DFT results

With r2SCAN, we obtain for Cu2Se4ZnZr (space group I-42m) (remark: doubtful) a m_h* (harmonic average over directions) of 1.896 m₀.
Calculations on Tl2ClI (space group Amm2) (-3% uniaxial strain along [100]) with LDA yield a m_h* (harmonic average over directions) of 0.295 m₀, a strain energy E_s of 1.304 meV per atom and a uniaxial stress σ (positive in tension) of -0.442 GPa.
Calculations on O8Si3Ti (space group P-4m2) with PBEsol+D3(BJ)-ATM (remark: doubtful) yield a m_h* (harmonic average over directions) of 1.526 m₀.
With r2SCAN+SOC, we obtain for wurtzite MgTe (space group P63mc) a m_h* (harmonic average over directions) of 0.447 m₀.
Calculations on Cd3SeTe2 (space group Imm2) with r2SCAN yield a m_h* (harmonic average over directions) of 0.216 m₀.
Calculations on ordered Hf0.75Zr0.25S2 (space group P-3m1) with r2SCAN+rVV10 yield a m_h* (harmonic average over directions) of 0.767 m₀.
Calculations on Al2B3InN6 (space group Cm) with PBEsol (remark: doubtful) yield a m_h* (harmonic average over directions) of 0.995 m₀.
Calculations on ordered W0.5Mo0.5O3 (space group P4cc) with r2SCAN (remark: doubtful) yield a m_h* (harmonic average over directions) of 1.838 m₀.
With revPBE+D3(BJ), we obtain for a freestanding sheet of GaIn3SSe3 (strained +2.4% along both in-plane axes) a m_h* (harmonic average over directions) of 2.621 m₀.
Calculations on MoSeS (space group C2/m) (+2% biaxial strain in the (100) plane) with rVV10 yield a m_h* (harmonic average over directions) of 0.770 m₀.
With PBEsol, we obtain for O6Pb2SnTi (space group Fm-3m) ((001)-plane biaxial strain: -2.25%) a m_h* (harmonic average over directions) of 0.464 m₀, a strain energy E_s of 14.37 meV per atom and a mean in-plane stress σ_∥ (positive = tensile) of -8.263 GPa.
With r2SCAN+D3(BJ), we obtain for ordered In0.5Ga0.5Se (space group R3m) a m_h* (harmonic average over directions) of 0.248 m₀.